Computed values

| crystal | space group | case | theory | remark | highest phonon wavenumber at q = 0 (without LO–TO splitting) [cm⁻¹] |
|---|---|---|---|---|---|
| D022 Al$_3$V | - | (110) in-plane biaxial strain of +0.5% | HISS | without LO-TO splitting | 413 |
| CrNi$_5$ | Cmmm | keeping the WNi$_5$ lattice | MACE-MPA-0 (machine-learned potential) | without LO-TO splitting | 231 |
| BiCuS$_4$Zr | Imma | 2 GPa | DFT-r2SCAN | without LO-TO splitting | 350 |
| SnGe2Si5 | I-42m | - | AM05 | without LO-TO splitting | 476 |
| MoV$_2$W | Fm$\bar{3}$m | keeping the Ta$_2$WMo lattice | DFT-PBEsol | without LO-TO splitting | 218 |
| CoGeIrTi | I$\bar{4}$m2 | ε_[001] = +1%, uniaxial | DFT-PBEsol | without LO-TO splitting | 296 |
| NaBaTa2O6 | P4/mmm | - | SevenNet-0 (machine-learned potential) | without LO-TO splitting | 659 |
| CdSb2 | I4122 | - | PET-OMat-S (machine-learned potential) | without LO-TO splitting | 159 |
| Al$_7$AsInN$_5$P$_2$ | Pm | under uniaxial strain of +2% in the [010] direction, other dimensions fixed | DFT-PBEsol | without LO-TO splitting | 701 |
| ClO$_6$PtRb | P312 | ε_[0001] = +1%, uniaxial | DFT-r2SCAN | without LO-TO splitting | 749 |
| AgS$_4$Sn$_2$Y | P2/m | ε_[001] = +1%, uniaxial | DFT-PBEsol | without LO-TO splitting | 279 |
| Pb2SnSTe2 | P3m1 | +1.6% biaxial strain in the (0001) plane, other dimensions held | DFT-PBEsol | without LO-TO splitting | 168 |
| Mg$_4$N$_6$NbTa | Cm | (100) in-plane biaxial strain of +0.8% | DFT-PBEsol | without LO-TO splitting | 835 |
| InAl4P4Sb | R3m | - | DFT-PBEsol | without LO-TO splitting | 452 |
| In$_2$LaPdSi | Imm2 | - | MACE-MPA-0 (machine-learned potential) | without LO-TO splitting | 289 |
| NiSn | P6$_3$/mmc | keeping the PtSn lattice | BLYP | doubtful: the result may have an error that comes from the set-up or the analysis; without LO-TO splitting | 153 |